DFT results

formula, system, functional, remark, ΔE_ads relative to the clean surface (positive = weaker adsorption) [eV]
HI adsorbed on Mo(110) precovered with 6.2 I per nm², 1.12 nm² cell, r2SCAN+rVV10//rev-vdW-DF2, the same calculation in rev-vdW-DF2 missed its lab check on clean surfaces; an adsorbed state may be short-lived, 0.68
NH3 adsorbed on Ru(0001) precovered with 1.3 dmbd per nm², "1.59 nm² cell, dmbd: 2,3-dimethylbutadiene", rev-vdW-DF2, this method missed its lab check on clean surfaces; the clean surface's cell may differ in width, 0.19